Computed values

The etch step (*O)3Si(OH) + HF(g) + MeOH(g) → (*O)3SiF + CH3OH(g) + H2O(g) (HF replacing OH, with MeOH as the proton's relay) on α-cristobalite SiO₂(101) with 4.9 single Si-OH groups per nm² (1.63 nm² cell) was studied in transition-state theory on ωB97M-V//r2SCAN+rVV10 with a CCSD(T) cluster correction (remark: r2SCAN+rVV10 missed its lab check on barriers; the products lie above the transition state), where its log10 of the rate coefficient in s⁻¹ for crossing the activation barrier from the adsorbed state, 25 °C equals -5.5, its log10 of the rate coefficient in s⁻¹ for crossing the activation barrier from the adsorbed state, 250 °C equals 1.8 and its log10 of the rate coefficient in s⁻¹ for crossing the activation barrier from the adsorbed state, 600 °C equals 5.7.